## LaCu2 (P6/mmm)
RPBE + Boltzmann transport results
remark: the same calculation in r2SCAN missed its lab check
electron-phonon resistivity at 295 K along [100]: 16.2 micro-ohm cm
electron-phonon resistivity at 295 K along [001]: 28.1 micro-ohm cm
phonon-limited electrical resistivity at 295 K, averaged over directions: 18.9 micro-ohm cm